InPd8, (110) thin film, about 12 Å thick ({100} on the underlying cubic axes) by DFT (r2SCAN) => workfunction 4.96 eV
VMo2 in P21/m, (001) surface, 14.9 Å film by rMS-RPBEl => workfunction 3.91 eV
Sc2HfCu, (110) film, about 9 Å thick (on the ordered crystal's own axes), with Ag for the outermost Cu by hybrid DFT (HSE06) => workfunction 3.35 eV
trigonal Au2LaMgZn2(10-10) slab in No. 164, 15.5 Å film by DFT (PBEsol) => workfunction 4.24 eV
hexagonal PtSiZr(10-10) slab in No. 189, 20.8 Å film by N12 => workfunction 4.21 eV
NbPdZn2, (110) thin film, about 8 Å thick (on the ordered crystal's own axes), with W for the outermost Nb by BLYP => workfunction 3.71 eV
tetragonal CuRh5(101) slab in No. 123, 5.2 Å film by DFT (PBEsol) => workfunction 4.87 eV
tetragonal AlRh8(110) slab in No. 139, 22.7 Å film by hybrid DFT (HSE06) => workfunction 4.93 eV